First-principles data

the gas-phase dissociative electron attachment e⁻ + Ga(CH2Ph)Cl2 → Ga(CH2Ph)Cl + Cl⁻
functional: ωB97M-V//ωB97X-D3(BJ)
remark: not checked against measurements
thermochemical onset at 0 K: 0.70 eV

TiN (Fm-3m), (9 -1 1) surface, unreconstructed, vicinal to (100), most stable step-edge termination (PBEsol, mid-range chemical potentials), lowest-coordinated atom 3-fold N, excess of 0.5 N atoms per period relative to bulk plus terraces
functional: r2SCAN+rVV10 on rescaled PBEsol geometries
remark: not checked against measurements
E_vac − E_F: 3.49 eV

low-density amorphous InGaZnO4 (5.24 g/cm³), In atom (bonded to 6 O at 2.11 to 2.44 Å), melt-quench model no. 4, without defects
functional: HSE06 on r2SCAN geometries
remark: such values missed their lab check, which had only other elements; a learned potential made the glass
¹¹⁵In C_Q: 223 MHz

clean W(110), surface W atom (bonded to H and 10 W; level with the adsorbate-free surface's top heavy atom; one of 2 alike) beside reacted Ti(NMe2)4 (split into C8H23N4Ti (on W) and H (on W)), surface coverage 0.88 nm⁻²
functional: RPBE ΔSCF on r2SCAN+rVV10 geometries
remark: its lab check passed, but had no case like this; other products may be lower
E_B(W 4f7/2) (E_F = 0, calibrated to one experimental line): 31.13 eV
W 4f7/2 CLS relative to the substrate component: -0.26 eV